DFT results

DFT (r2SCAN) run on cubic K2Ca2S3O12 finished: mean K Bader volume = 20.9 Å^3, mean Ca Bader volume = 12.2 Å^3, mean S Bader volume = 3.5 Å^3, mean O Bader volume = 17.5 Å^3
r2SCAN+rVV10 run on Ac3SbN2 in No. 63 finished: mean Ac Bader volume = 28.9 Å^3, mean Sb Bader volume = 57.2 Å^3, mean N Bader volume = 17.2 Å^3